DFT results

| Formula | Symmetry | Case | Theory | Result |
|---|---|---|---|---|
| Ag2HgGeSe4 | I-42m | - | DFT (r2SCAN) | atomic volume 26.6 A^3/atom |
| AlSn3Cu2 | Fmm2, no. 42 | uniaxially strained by -3.6% along [010] | DFT-PBEsol | near-Fermi-level density of states (DOS, window half-width ≈ 0.2 eV) 0.361 states/eV per atom; strain energy 7.492 meV atom⁻¹; longitudinal stress in uniaxial tension (+) or compression (−) -3.464 GPa |
| V8MoWAl2 | I4/mmm, no. 139 | - | vdW-DF3-opt1 | formation energy -0.11 eV atom⁻¹ |
| Ru2PtAl3 | Cmmm | at 3 GPa | DFT (LDA) | near-Fermi-level density of states (DOS, window half-width ≈ 0.2 eV) 0.270 states/eV per atom |